Calculated properties

Compound, System, Theory, Remark, Result
β-Ga2O3, "complex of substitutional Be on the Ga site and substitutional C on the O site, charge state 0, S = 1/2, at the Ga site coordinated by 4 O (mean bond length 1.84 Å) and the O site coordinated by 3 Ga (mean bond length 1.87 Å), approximately C1 symmetry", DD-PBE0 on HSE06 geometries, this charge is never the stable one, net spin on all the Be atoms 0.07 electrons; net spin on all the C atoms 0.72 electrons; net spin on all the Ga atoms 0.04 electrons; net spin on all the O atoms 0.16 electrons
diamond (C), "Be at a substitutional site, q = 0, S = 1, approx. Cs point group", DD-PBE0 on HSE06 geometries, -, net spin on all the Be atoms 0.22 electrons; net spin on all the C atoms 1.78 electrons